Simulation summary

Task: estimate the PBEsol + Boltzmann transport with a constant relaxation time result for alpha-Al2BaGe2 (r2SCAN structure, axes b < a < c) (remark: the same calculation in r2SCAN missed its lab check on Hall coefficients for a constant mean free path; the mean Hall coefficient's sign depends on the scattering that is assumed; so anisotropic that a polycrystal's value can lie far from the mean).
Answer: ordinary weak-field Hall coefficient at 295 K (negative if electron-like) (field along a) -23.7 ×10⁻¹⁰ m³/C, ordinary weak-field Hall coefficient at 295 K (negative if electron-like) (field along b) 8.97 ×10⁻¹⁰ m³/C, ordinary weak-field Hall coefficient at 295 K (negative if electron-like) (field along c) 5.91 ×10⁻¹⁰ m³/C and ordinary weak-field Hall coefficient at 295 K (negative if electron-like) (averaged over directions) -2.94 ×10⁻¹⁰ m³/C

Q: What does r2SCAN-D4//ωB97X-D3(BJ) give for the gas-phase dissociative ionization e⁻ + Zn(EtCp) → Zn⁺ + EtCp + 2 e⁻ (remark: not checked against measurements)?
A: The thermochemical threshold energy at 0 K is 10.08 eV.

Task: estimate the rev-vdW-DF2 result for SiBr2I2 adsorbed on Si-terminated hexagonal MoSi2(10-11).
Answer: zero-point energy change on adsorption 0.02 eV, net Bader charge on the adsorbate 0.01 e, work function change on adsorption (one adsorbate per 1.07 nm²) -0.21 eV and highest harmonic wavenumber of the adsorbate 455 cm-1

Task: estimate the LC-ωPBE-D3(BJ)/SMD//B3LYP-D4 result for aqueous-phase Ga–O bond scission by HF2⁻ in the gallium silicate model cluster [Ga(OH)3-OSi(OH)3]⁻ (3 further explicit waters, etchant at 1 mol/L, a path on which the metal first binds the new group) (remark: this method missed its lab check; continuum solvation is poor at so high a charge; includes the metal's uptake of water; the metal may hold too few waters; forms with a further bridge, which can be much lower, were left out).
Answer: Gibbs energy of the reactant complex relative to the separated reactants (25 °C) 2.6 kJ/mol, Gibbs energy of the first transition state relative to the separated reactants (Ga-F forms and H transfer, 25 °C) 22.4 kJ/mol, Gibbs energy of the first intermediate relative to the separated reactants (with the bond whole and a new group other than water on the metal, 25 °C) -1.0 kJ/mol, Gibbs energy of the second transition state relative to the separated reactants (Ga-F forms, 25 °C) 11.7 kJ/mol, Gibbs energy of the second intermediate relative to the separated reactants (with the bond whole and a new group other than water on the metal, 25 °C) 4.0 kJ/mol and Gibbs energy of the third transition state relative to the separated reactants (Ga-O breaks, 25 °C) 43.8 kJ/mol